Q: What does DFT-r2SCAN give for the (1 1 0) facet of rock-salt ClLi (7.2 Å film) (remark: doubtful)?
A: The ⟨dNN⟩ is 2.369 angstrom and the minimum nearest-neighbour distance is 2.342 angstrom.

Task: estimate the rev-vdW-DF2 result for a two-dimensional (2D) nanosheet of 3R-GaSe (1 layer).
Answer: ⟨dNN⟩ 2.467 angstrom, vertical distance between the top and bottom atoms 4.817 angstrom and cell parameter a 3.783 angstrom

Q: What does DFT-r2SCAN give for the (10-10) surface of HgZnS2 [P63mc] (6.8 Å film)?
A: The ⟨dNN⟩ is 2.320 angstrom, the separation of the film's two opposite outermost atomic planes is 6.540 angstrom and the minimum nearest-neighbour distance is 2.199 angstrom.

Task: estimate the DFT-PBEsol result for the (0 0 1) facet of NiRuSi2 [P21, No. 4] (4.6 Å film).
Answer: ⟨dNN⟩ 2.352 angstrom, separation of the film's two opposite outermost atomic planes 2.951 angstrom and minimum nearest-neighbour distance 2.313 angstrom

Q: What does DFT-PBE give for the (11-20) facet of ordered Ta0.5Nb0.5C [P-6m2, No. 187] (9.2 Å film)?
A: The ⟨dNN⟩ is 2.166 angstrom, the separation of the film's two opposite outermost atomic planes is 7.518 angstrom and the minimum nearest-neighbour distance is 2.029 angstrom.

Q: What does DFT-PBE give for the (1 1 0) facet of Al3CuIrNi [P4mm, No. 99] (6.3 Å film)?
A: The ⟨dNN⟩ is 2.521 angstrom, the separation of the film's two opposite outermost atomic planes is 4.588 angstrom and the minimum nearest-neighbour distance is 2.413 angstrom.

Task: estimate the DFT-PBEsol result for the (1 0 0) facet of FeNi2Pd2Pt [C2, No. 5] (6.5 Å film).
Answer: ⟨dNN⟩ 2.536 angstrom, separation of the film's two opposite outermost atomic planes 4.453 angstrom and minimum nearest-neighbour distance 2.509 angstrom

Task: estimate the PBE+D3(BJ) result for a two-dimensional (2D) nanosheet of tetragonal AgI (1 layer).
Answer: ⟨dNN⟩ 2.907 angstrom, vertical distance between the top and bottom atoms 3.892 angstrom and cell parameter a 4.319 angstrom

Task: estimate the DFT-PBE result for a (010) slab of Al2As3Ga (about 12 Å thick ({110} on the underlying cubic axes), with P for the outermost As).
Answer: ⟨dNN⟩ 2.424 angstrom, vertical distance between the top and bottom atoms 10.32 angstrom and minimum distance d_min from a substitution site to any atom in the rest of the slab 2.374 angstrom

Task: estimate the DFT-PBEsol result for the (1 0 0) facet of ordered Ge0.5Si0.5O2 [P21, No. 4] (4.4 Å film).
Answer: ⟨dNN⟩ 1.652 angstrom, separation of the film's two opposite outermost atomic planes 2.342 angstrom and minimum nearest-neighbour distance 1.605 angstrom

Task: estimate the DFT-PBE result for the (1 0 0) facet of Bi2CaMn [P4/nmm, No. 129] (9.1 Å film) (remark: not the ground state).
Answer: ⟨dNN⟩ 2.900 angstrom, separation of the film's two opposite outermost atomic planes 7.250 angstrom and minimum nearest-neighbour distance 2.670 angstrom

Q: What does DFT-PBEsol give for the (100) surface of CaMnCoP2 [I-4m2] (5.7 Å film) (remark: doubtful)?
A: The ⟨dNN⟩ is 2.319 angstrom, the separation of the film's two opposite outermost atomic planes is 4.139 angstrom and the minimum nearest-neighbour distance is 2.119 angstrom.

Q: What does DFT-PBE give for the (10-10) facet of CdMnTe2 [P-3m1, No. 164] (7.3 Å film) (remark: not the ground state)?
A: The ⟨dNN⟩ is 2.861 angstrom, the separation of the film's two opposite outermost atomic planes is 6.101 angstrom and the minimum nearest-neighbour distance is 2.836 angstrom.

Q: What does DFT-PBE give for the (0 1 0) facet of As6GaIn5 [Cm, No. 8] (6.5 Å film)?
A: The ⟨dNN⟩ is 2.609 angstrom, the separation of the film's two opposite outermost atomic planes is 4.924 angstrom and the minimum nearest-neighbour distance is 2.532 angstrom.

Task: estimate the DFT-PBEsol result for the (11-20) facet of CNNb2 [P3m1, No. 156] (4.9 Å film).
Answer: ⟨dNN⟩ 1.994 angstrom, separation of the film's two opposite outermost atomic planes 3.463 angstrom and minimum nearest-neighbour distance 1.980 angstrom

Task: estimate the DFT-PBE result for the (001) surface of NaMnF4 [P21/c] (5.6 Å film).
Answer: ⟨dNN⟩ 1.917 angstrom, separation of the film's two opposite outermost atomic planes 4.350 angstrom and minimum nearest-neighbour distance 1.822 angstrom